Simulation summary

CaTl₃(111) (Pm-3m, No. 221) (11.0 Å thick film) was studied in LDA (remark: doubtful: it includes the strain energy of another functional's geometry), where its surface energy equals 0.58 J m-2.

Nb_Mo (site 3 of 3) in WMo₃S₂Te₆ (Pm, No. 6) (1 of 6 replaced) was studied in rVV10, where its substitutional energy equals -0.91 eV.

Within HSE06, SrFe₂OSe₂ (Pmmn, No. 59) (remark: not the ground state; doubtful: differences from other cells or methods may come from unequal k-meshes, smearings or other settings) is found to have a calculated highest occupied to lowest unoccupied eigenvalue gap of 0.146 eV and a calculated max. energy gap near EF of 0.539 eV.

A vanadium atom occupying a Zr lattice site in a sheet of ZrS₂ (zirconium(IV) sulfide) (25% V doping) was studied in MS2, where its calculated highest occupied to lowest unoccupied eigenvalue gap equals 0.000 eV.

MoSi2-type Cr₂Al was studied in HISS, where its DOS within ~0.4 eV of EF equals 0.404 states/eV per atom.

Within HSE06, Fe substituting for Ir in Ir2Co3 (I4/mmm) (1 in 10) (remark: doubtful: the cells may be in different spin or electronic states, so their differences needn't come from the stated change) is found to have a DOS within ~0.4 eV of EF of 0.520 states/eV per atom, a DOS spin polarization near EF of -22.99 % and a total spin magnetic moment of the cell of 38.37 Bohr magnetons.

Within PET-MAD-S 1.6 (machine-learned potential), La₃CSb (P6₃/mmc, No. 194) is found to have a V/N of 27.7 A^3/atom.

Within GGA-PBEsol, Pd_Ni in CoNiZn₂ (Fm-3m, No. 225) (1 of 8 replaced) is found to have a DOS within ~0.4 eV of EF of 0.835 states/eV per atom.